Computed values

HfNb2N (space group P4/nmm), +1% biaxial strain in the (001) plane / DFT-HSE06 / energy relative to the unstrained cell: 2.486 meV/atom / mean in-plane stress, positive in tension: 2.639 GPa
Ba2MgCdZn2Se6 (space group C2/m), +1.6% biaxial strain in the (010) plane / PET-MAD-S 1.6 (machine-learned potential) / energy relative to the unstrained cell: 2.674 meV/atom / mean in-plane stress, positive in tension: 1.039 GPa
Bi3SbS3Te3 (space group Pm), -1.6% uniaxial strain along [010] / SevenNet-0+D3(BJ) (machine-learned potential) / energy relative to the unstrained cell: 0.793 meV/atom / uniaxial stress, positive in tension: -0.542 GPa
In2AlAsSb2 (space group I-4m2), +4.5% biaxial strain in the (001) plane, other dimensions held / DFT-PBEsol / energy relative to the unstrained cell: 38.13 meV/atom / mean in-plane stress, positive in tension: 4.039 GPa
Ti2W (space group I4/mmm), -3% biaxial strain in the (001) plane / SevenNet-0 (machine-learned potential) / energy relative to the unstrained cell: 16.65 meV/atom / mean in-plane stress, positive in tension: -5.476 GPa
Hg3ZnSe4 (space group R3m), +2% biaxial strain in the (11-20) plane, other dimensions held / Stillinger-Weber (force field) / energy relative to the unstrained cell: 7.881 meV/atom / mean in-plane stress, positive in tension: 2.306 GPa
B3PAsSb (space group Cm), +0.8% uniaxial strain along [100] / DFT-r2SCAN / energy relative to the unstrained cell: 0.885 meV/atom / uniaxial stress, positive in tension: 2.553 GPa
CsCl-type RhIn (space group Pm-3m), -2% biaxial strain in the (001) plane / DFT-PBEsol (remark: doubtful) / energy relative to the unstrained cell: -3.636 meV/atom